| Formula | System | Method | Remark | e²qQ/h for ⁶⁹Ga [MHz] | N↑ − N↓ in the atom's Voronoi cell [electrons] |
|---|---|---|---|---|---|
| GaN | nitrogen–gallium divacancy (VN–VGa), charge +3, spin 3/2, about Cs symmetry, nucleus: Ga with 4 N at 1.93 to 1.94 Å, 1.94 Å from the atom with the most spin, mean of 2 alike, the higher in isotropic coupling's size of 2 such | DD-PBE0 on HSE06 geometries | a state with opposed spins is lower; the ground state is unsure | 11.5 | -0.004 |